a-Al2O3 (7.2 OH/nm²), reaction OH* + OctSH → C8H17S* + H2O (OctSH = 1-octanethiol), simulation cell cross-section 2.22 nm² | r2SCAN+rVV10 (remark: one patch of a glass that a learned potential made; the slab has a lower form) | interatomic distance across the newly formed Al–S bond in the relaxed product 2.22 Å
loss of one Cl atom from adsorbed WCl3 to the surface, forming WCl2* and Cl*, on Si-terminated WSi2(112) in the tetragonal phase | harmonic transition-state theory on optB88-vdW//rev-vdW-DF2 (remark: the same calculation in rev-vdW-DF2 missed its lab check on barriers) | log10 of the forward rate coefficient in s⁻¹ at 200 °C 12.4 | log10 of the forward rate coefficient in s⁻¹ at 300 °C 12.4 | log10 of the forward rate coefficient in s⁻¹ at 400 °C 12.4 | base-10 logarithm of the per-site reverse rate constant in s⁻¹ at 300 °C and unit coverages 8.5
YPdGe (Imm2), r2SCAN structure, axes a < c < b | r2SCAN + spin-orbit coupling | product of bulk resistivity and electron mean free path for current along a, with constant mean free path 14.3 ×10⁻¹⁶ Ω m² | ρ₀λ product along b (constant mean free path approximation) 50.2 ×10⁻¹⁶ Ω m² | product of bulk resistivity and electron mean free path for current along c, with constant mean free path 41.5 ×10⁻¹⁶ Ω m² | ρλ product (constant mean free path, from the direction-averaged conductivity) 26.4 ×10⁻¹⁶ Ω m²
Al0.67Sc0.33N (wurtzite), Y content 16.7% of cation sites, (0001) film, biaxial strain ε = +1%, one Al24Sc16Y8N48 quasirandom cell, no domain walls | DFT-PBEsol (remark: not checked against measurements) | C11 243 GPa | C12 147 GPa | C13 126 GPa | C33 135 GPa | C44 101 GPa